First-principles data

Compound; Case; Method; Remark; Result
N_O near the a-SiO₂/a-InGaZnO₄ interface; 3.0 Å into the amorphous InGaZnO4 from interface 1; HSE06 hybrid DFT; "one site in one model; a metastable level; the glass itself may hold the carrier; this method missed its lab check"; (0/-1) charge transition level above the VBM of amorphous InGaZnO₄ 1.75 eV
N_O near the a-Al₂O₃/a-InGaZnO₄ interface; 6.6 Å into the amorphous InGaZnO4 from interface 2, at a site bonded to 2 Ga + 1 In + 1 Zn; TASK; "one site in one model; a metastable level in HSE06; the glass itself may hold the carrier; includes a wider rearrangement of the stack; not converged with the cell's size; its depth differs with its charge; the same calculation in HSE06 missed its lab check"; (+1/0) charge transition level above the VBM of amorphous InGaZnO₄ 0.38 eV